{"formula": "Zr8Co2Pt", "sg": "C2/m", "xc": "DFT (r2SCAN)", "states at the Fermi level [per eV per atom]": 0.80}
{"formula": "Mg3Zn2", "sg": "Immm, #71", "xc": "DFT (r2SCAN)", "states at the Fermi level [per eV per atom]": 0.27}
{"formula": "LaNi2Cu", "sg": "R-3m, #166", "xc": "DFT (r2SCAN)", "states at the Fermi level [per eV per atom]": 0.62}
{"formula": "LuGa2", "sg": "Imma", "xc": "DFT (r2SCAN)", "states at the Fermi level [per eV per atom]": 0.43}
{"formula": "Ba8Bi5As", "sg": "I-4, #82", "xc": "r²SCAN+rVV10", "states at the Fermi level [per eV per atom]": 1.00}
{"formula": "Cr32N3", "sg": "P2/m, #10", "xc": "DFT (r2SCAN)", "states at the Fermi level [per eV per atom]": 0.37}
{"formula": "V3W3Ge2", "sg": "R32", "xc": "DFT (r2SCAN)", "states at the Fermi level [per eV per atom]": 0.38}
{"formula": "TaNb2Ir", "sg": "Ama2, #40", "xc": "DFT (r2SCAN)", "states at the Fermi level [per eV per atom]": 0.44}
{"formula": "Ba11Sr4", "sg": "P42/mnm", "xc": "DFT (r2SCAN)", "states at the Fermi level [per eV per atom]": 1.05}
{"formula": "Ca2TiIr4Ge3", "sg": "P-4m2", "xc": "DFT (r2SCAN)", "states at the Fermi level [per eV per atom]": 0.42}
{"formula": "Ca2PdPtGe4", "sg": "Amm2", "xc": "DFT (r2SCAN)", "states at the Fermi level [per eV per atom]": 0.29}
{"formula": "TiTaFeIr", "sg": "F-43m, #216", "xc": "DFT (r2SCAN)", "states at the Fermi level [per eV per atom]": 0.59}